Compound	Symmetry	Functional	Enthalpy of formation [eV atom⁻¹]
Hf<sub>2</sub>MoO<sub>7</sub>	P2<sub>1</sub>, monoclinic	r2SCAN+rVV10	-3.1